1. orthorhombic Mg₂SnO₄ [Pbam], (100) surface plane, film 7.8 angstroms in thickness: PBEsol+D3 theoretical electronic band gap 1.67 eV